Calculated properties

formula & symmetry & functional & result \\
\hline
MnAlF5 & No. 63 & r²SCAN+U & m_e* 0.65 m_0 \\
HfZrGa6 & No. 123 & r²SCAN & average Bader volume per Hf atom 14.9 Å³; average Bader volume per Zr atom 14.9 Å³; average Bader volume per Ga atom 17.7 Å³ \\